Calculated properties

crystal  space group  case  functional  remark  calculated VBM–CBM gap [eV]
PdMn  P4/mmm  +1% equibiaxial strain in (001)  DFT (PBEsol)  not the ground state  0.00